{"formula": "Fe5 Si1 Sn2", "sg": "Cmmm", "xc": "PBEsol", "remark": "not the ground state", "volume per atom [A^3/atom]": 13}
{"formula": "Y8AlSb3Te4", "sg": "R-3m", "xc": "PBEsol", "E_f [eV atom⁻¹]": -1.2}
{"formula": "Ga3PAsSb", "sg": "P3m1", "xc": "PET-OMat-S (machine-learned potential)", "wavenumber of the lowest-lying optical phonon at the Brillouin zone centre (negative if imaginary) [1/cm]": 44.89}
{"formula": "Ca1 O6 V2", "sg": "C2/m", "case": "-1.2% (001) biaxial strain", "xc": "HSE06", "calculated band gap [eV]": 4.5}
{"formula": "Hg4 S2 Se1 Te1", "sg": "P3m1", "xc": "PET-MAD-S 1.6 (machine-learned potential)", "Hill shear modulus [GPa]": 14.11, "VRH Young's modulus [GPa]": 38.48, "single-crystal elastic constant C11 [GPa]": 65.92, "single-crystal elastic constant C12 [GPa]": 39.02, "single-crystal elastic constant C13 [GPa]": 32.92, "single-crystal elastic constant C33 [GPa]": 81.34}
{"formula": "MnFe4Co2Ni", "sg": "I4/mmm", "xc": "rMS-RPBEl", "remark": "doubtful: it includes the strain energy of another functional's geometry", "E_f [eV atom⁻¹]": 0.0}
{"formula": "Mo1 Ru2", "sg": "C2/m", "case": "uniaxial [100] strain of +2%", "xc": "PBEsol", "volume per atom [A^3/atom]": 14}
{"formula": "Br1 Cs2 F6 Fe1", "sg": "I4/mmm", "case": "AFM stacking of FM (101) layers", "xc": "HSE06", "calculated band gap [eV]": 3.9}
{"formula": "C1 S2", "sg": "P63/mmc", "xc": "r²SCAN+rVV10", "E_f [eV atom⁻¹]": 1.7}
{"formula": "Ag3 F7 Mg2", "sg": "I4/mmm", "case": "at 16 gigapascals", "xc": "r2SCAN", "E_onset (α = 10 μm⁻¹) [eV]": 5.351, "reflectivity at 589 nm [%]": 6.166, "real part of the complex refractive index at 589 nm": 1.661, "extinction coefficient k at 589 nm": 0.000, "real part of the complex refractive index at 193 nm": 1.743, "extinction coefficient k at 193 nm": 0.320}
{"formula": "C2 Cd1 Mg1 N4", "sg": "R-3m", "case": "keeping the MgZnC2N4 lattice", "xc": "HSE06", "calculated smallest direct gap [eV]": 4.528, "m_h* (harmonic average over directions) [m_0]": 0.981}
{"formula": "Ge2 Nb1 Ta1 Zr2", "sg": "Immm", "case": "-1.2% (001) biaxial strain", "xc": "PBEsol", "total energy per atom referenced to zero strain [meV atom⁻¹]": 5.959, "avg. in-plane stress (+ = tension) [GPa]": -4.361}
{"formula": "Ba1 Bi1 Na1 S3", "sg": "P21/m", "xc": "SCAN", "remark": "doubtful: it includes the strain energy of another functional's geometry", "E_f [eV atom⁻¹]": -1.2}
{"formula": "Cl6 Cu2 In1 Tl1", "sg": "R-3", "case": "uniaxial [11-20] strain of -1.5%", "xc": "N12", "calculated smallest direct gap [eV]": 1.458}
{"formula": "Ir2CoPdSi2", "sg": "P3m1", "xc": "HSEsol", "net magnetization [Bohr magnetons per atom]": 0.3}
{"formula": "Ir1 Pt5", "sg": "C2/m", "case": "at 8 gigapascals", "xc": "HSE06", "density of states within about 0.2 eV of the Fermi energy [states/eV per atom]": 0.989}
{"formula": "V2GaC MAX phase", "xc": "HSE06", "volume per atom [A^3/atom]": 12}
{"formula": "CuMn2NbO6", "sg": "R3", "xc": "PBEsol+U", "net magnetization [Bohr magnetons per atom]": 0.2}
{"formula": "F1 Hf1 N1", "sg": "R-3m", "xc": "r2SCAN", "Debye temperature Θ_D from the average sound velocity [K]": 387.0}
{"formula": "spinel Ni3S4", "case": "at 8 gigapascals", "xc": "r2SCAN", "density of states within about 0.4 eV of the Fermi energy [states/eV per atom]": 0.558}
{"formula": "Fe1 I4 Li1", "sg": "P2/m", "case": "AFM stacking of FM (001) layers", "xc": "r²SCAN+rVV10", "volume per atom [A^3/atom]": 32}
{"formula": "W2SSeTe2", "sg": "P3m1", "xc": "revTPSS", "calculated smallest direct gap [eV]": 1.084}
{"formula": "Ga1 P1", "sg": "Pa-3", "measured": "Ga1 P1 (F-43m): electron mass 0.25 m_e (n-type, cyclotron mass, B along [100], pulsed-field cyclotron resonance)", "xc": "PBEsol", "remark": "doubtful: the gap is so narrow that the bands may be inverted", "average electron effective mass [m_0]": 0.04}
{"formula": "C1 O2", "sg": "Pa-3", "xc": "N12-SX", "calculated band gap [eV]": 8.8}